* Th at the Σ11 (113)[1-10] symmetric tilt grain boundary of fcc Ir, one solute atom per 0.86 nm²: RPBE (remark: the same calculation in r2SCAN missed its lab check) lowest segregation energy, referenced to a substitutional site in bulk Ir (negative values favour segregation) -1.09 eV